LuO(OH) (P2₁/m) was studied in HSE06, where its calculated band gap equals 5.56 eV.